Within r2SCAN ΔSCF on r2SCAN+rVV10 geometries, a Cl atom (bonded to Mo) of intact adsorbed MoOCl4 on clean RuAl(110) (coverage 1.00 per nm²) (remark: not checked against measurements; at best metastable, as a reacted form is lower; a charge-transfer final state, so the main line may lie higher) is found to have a chemical shift of the chlorine 2p3/2 binding energy relative to chlorine bonded to molybdenum in MoOCl4 vapour, corrected by adding the work function of the adsorbate-free surface of -3.36 eV and a final-state term of ΔBE(Cl 2p3/2) vs. Cl bonded to Mo in gas-phase MoOCl4, after adding the work function Φ of the adsorbate-free surface of -2.00 eV. A Cl atom (bonded to Si, and to Rh of the surface; one of 4 alike) of intact adsorbed Si2Cl6 on pristine rhodium (111) substrate (coverage 1.01 per nm²) was studied in PBEsol ΔSCF on r2SCAN+rVV10 geometries (remark: not checked against measurements; at best metastable, as a reacted form is lower), where its chemical shift of the chlorine 2p3/2 binding energy relative to chlorine bonded to silicon in Si2Cl6 vapour, corrected by adding the work function of the adsorbate-free surface equals -1.11 eV.